vdW-DF-cx predicts that SnRh₂Cr [Fm-3m] has a net magnetization of 0.97 μB per atom.
SOGGA gives Ni₈Co₃ [C2/m] a net magnetization of 0.93 μB per atom.
MS2 gives CoAu₂MgC [P4/mmm] (keeping the MgRh₂CoC lattice) a net magnetization of 0.28 μB per atom.
HSE06 gives MnPtS4 [C2/m] a net magnetization of 0.50 μB per atom.